Calculated properties

HSE06 hybrid DFT predicts that Sb on Ge's site next to a vacancy of Ge in diamond-cubic Ge in Fd-3m (at the measured lattice, charge -1, spin 1, about C3v symmetry, nucleus: Ge with 4 Ge at 2.45 to 2.48 Å, 4.26 Å from the atom with the most spin, mean of 6 alike) (remark: the ground state is unsure; probably depends on the cell's size; the isotropic part lacks core polarization) has an a_iso(⁷³Ge) of -2.96 MHz and a b(⁷³Ge) (hyperfine tensor with A∥ = a + 2b) of -1.11 MHz.